Q: What does DFT (r2SCAN) give for Ge2 Rh2 Tm1 in No. 139 (remark: metallic, and in good metals electrons carry most of the heat)?
A: The ratio of bulk to shear moduli (K/G) is 2.21, the longitudinal sound velocity vL is 4.89 km s⁻¹, the shear sound velocity is 2.60 km s⁻¹, the average speed of sound is 2.90 km s⁻¹, the Debye temperature (ΘD) is 336 K and the theoretical minimum κL is 0.85 W/(m·K).

Q: What does DFT (r2SCAN) give for Cu1 In1 Tm1 in No. 189 (remark: metallic, and in good metals electrons carry most of the heat)?
A: The ratio of bulk to shear moduli (K/G) is 1.88, the longitudinal sound velocity vL is 3.97 km s⁻¹, the shear sound velocity is 2.22 km s⁻¹, the average speed of sound is 2.47 km s⁻¹, the Debye temperature (ΘD) is 270 K and the theoretical minimum κL is 0.63 W/(m·K).

Task: estimate the DFT (r2SCAN) result for C2 Co1 La1 in No. 76.
Answer: ratio of bulk to shear moduli (K/G) 2.09, longitudinal sound velocity vL 6.15 km s⁻¹, shear sound velocity 3.32 km s⁻¹, average speed of sound 3.71 km s⁻¹, Debye temperature (ΘD) 464 K and theoretical minimum κL 1.3 W/(m·K)

Task: estimate the DFT (r2SCAN) result for Sr2Ca6IrAg in Fm-3m (remark: metallic, and in good metals electrons carry most of the heat).
Answer: ratio of bulk to shear moduli (K/G) 1.93, longitudinal sound velocity vL 3.60 km s⁻¹, shear sound velocity 1.99 km s⁻¹, average speed of sound 2.22 km s⁻¹, Debye temperature (ΘD) 195 K and theoretical minimum κL 0.37 W/(m·K)

Task: estimate the DFT (r2SCAN) result for Ga1 Ir1 Ni1 Ti1 in No. 119 (remark: metallic, and in good metals electrons carry most of the heat).
Answer: ratio of bulk to shear moduli (K/G) 2.61, longitudinal sound velocity vL 5.36 km s⁻¹, shear sound velocity 2.70 km s⁻¹, average speed of sound 3.03 km s⁻¹, Debye temperature (ΘD) 379 K and theoretical minimum κL 1.1 W/(m·K)

Task: estimate the r²SCAN+rVV10 result for C12H8N2O6U in No. 9.
Answer: ratio of bulk to shear moduli (K/G) 2.16, longitudinal sound velocity vL 3.07 km s⁻¹, shear sound velocity 1.64 km s⁻¹, average speed of sound 1.84 km s⁻¹, Debye temperature (ΘD) 250 K and theoretical minimum κL 0.74 W/(m·K)

Q: What does DFT (r2SCAN) give for S3 Sc6 Se1 in No. 11 (remark: metallic, and in good metals electrons carry most of the heat)?
A: The ratio of bulk to shear moduli (K/G) is 1.91, the longitudinal sound velocity vL is 6.27 km s⁻¹, the shear sound velocity is 3.48 km s⁻¹, the average speed of sound is 3.88 km s⁻¹, the Debye temperature (ΘD) is 428 K and the theoretical minimum κL is 1.0 W/(m·K).

Q: What does DFT (r2SCAN) give for Au1 Cs1 I4 O12 in No. 5?
A: The ratio of bulk to shear moduli (K/G) is 1.50, the longitudinal sound velocity vL is 2.56 km s⁻¹, the shear sound velocity is 1.52 km s⁻¹, the average speed of sound is 1.68 km s⁻¹, the Debye temperature (ΘD) is 193 K and the theoretical minimum κL is 0.46 W/(m·K).